DFT results

| Crystal | System | Functional | Remark | Transition level above valence band of 4H-SiC (+2/+1) [eV] |
|---|---|---|---|---|
| ordinary C–C bond in the vicinity of the interface of SiO₂ with the polar surfaces of 4H-SiC (model 4) | 1.1 Å into the 4H-SiC from interface 1, the Si face, (0001), of 4H-SiC against SiO2, at a site bonded to 1 C + 3 Si | r2SCAN | one site in one model; a metastable level in HSE06; the defect moves or rebonds away from this site; the same calculation in HSE06 missed its lab check | 0.67 |